Calculated properties

Fm-3m PbSe(100) on Ia-3 AgSbF6(100) was studied in r2SCAN+rVV10 with HSE06 band edges, where its valence band offset of the film with respect to the substrate equals 3.11 eV. F-43m AgI(110) on I-42d CuInTe2(110) was studied in r2SCAN+rVV10 with HSE06 band edges (remark: not checked against measurements), where its valence band offset of the film with respect to the substrate equals -0.84 eV and its conduction band offset of the film with respect to the substrate equals 0.61 eV.